Simulation summary

Ti2Si3Ge (C2) | r²SCAN | density of states within about 0.4 eV of the Fermi level 0.338 states/eV per atom | energy of mixing from TiSi2 and TiGe2 in the Fddd structure 19.23 meV/atom
orthorhombic Fe2Ni (No. 62), (001)-oriented surface, film thickness 11.3 Å | r²SCAN | net moment 2.15 μB per atom